DFT results

HSE06+D3(BJ) run on hydrogen interstitial (H_i) in the vicinity of the monolayer MoS2/a-SiO2 interface, 0.4 Å into the monolayer MoS2 from interface 1, bonded to 1 O at charge +1, bonded to 1 S at charge -1 (remark: one site in one model; includes a wider rearrangement of the stack; its depth differs with its charge; this method missed its lab check) finished: trap level Et(+1/-1) measured from EV of the MoS2 monolayer = 1.81 eV, EC − ε(+1/-1) for monolayer MoS2 = 0.31 eV, (+1/-1) charge transition level above the a-SiO2 VBM = 4.51 eV, (+1/-1) charge transition level below the CBM of amorphous SiO2 = 2.97 eV